| Compound | Space group | Theory | Result |
|---|---|---|---|
| RbEuCl₃ | R3c, No. 161 | r²SCAN+rVV10 | nearest neighbours (Eu–Cl) 2.82 Å; nearest neighbours (Rb–Cl) 3.25 Å |
| BaMg₉Ga₃ | C2/m, No. 12 | r2SCAN | nearest neighbours (Mg–Ga) 2.86 Å; nearest neighbours (Mg–Mg) 2.96 Å; nearest neighbours (Ba–Mg) 3.56 Å |
| Na₃AgCl₆ | P2₁/c, No. 14 | r²SCAN+rVV10 | nearest neighbours (Ag–Cl) 2.34 Å; nearest neighbours (Na–Cl) 2.65 Å |
| CsLiSeCl6 | P312 | r²SCAN+rVV10 | nearest neighbours (Se–Cl) 2.42 Å; nearest neighbours (Li–Cl) 2.53 Å; nearest neighbours (Cs–Cl) 3.41 Å |
| ScMg₂ | C2/m, No. 12 | r2SCAN | nearest neighbours (Mg–Mg) 3.17 Å; nearest neighbours (Sc–Sc) 3.18 Å |
| Na₄Ti₅O₁₂ | C2/m, No. 12 | r2SCAN | nearest neighbours (Ti–O) 1.72 Å; nearest neighbours (Na–O) 2.29 Å |
| C₂₄H₂₆CuO₄ | P1̄, No. 2 | r²SCAN+rVV10 | nearest neighbours (H–C) 1.08 Å; nearest neighbours (C–O) 1.27 Å; nearest neighbours (C–C) 1.39 Å; nearest neighbours (Cu–O) 1.90 Å |
| Ni₇PtAs₂ | I4/mmm, No. 139 | r2SCAN | nearest neighbours (Ni–As) 2.32 Å; nearest neighbours (Ni–Pt) 2.57 Å |
| CsFeP₄O₁₂ | P2₁, No. 4 | r²SCAN+U | nearest neighbours (P–O) 1.46 Å; nearest neighbours (Fe–O) 1.98 Å; nearest neighbours (Cs–O) 2.93 Å |
| ordered Ba₀.₀₆₂₅Sr₀.₉₃₇₅ | P4/mmm, No. 123 | r2SCAN | nearest neighbours (Sr–Sr) 4.32 Å; nearest neighbours (Ba–Sr) 4.33 Å |
| MoMnRh₆ | P4/mmm, No. 123 | r2SCAN | nearest neighbours (Rh–Rh) 2.67 Å; nearest neighbours (Mo–Rh) 2.68 Å; nearest neighbours (Mn–Rh) 2.70 Å |
| MgAgZn4 | F-43m | r2SCAN | nearest neighbours (Zn–Zn) 2.53 Å; nearest neighbours (Ag–Zn) 2.97 Å; nearest neighbours (Mg–Zn) 2.98 Å |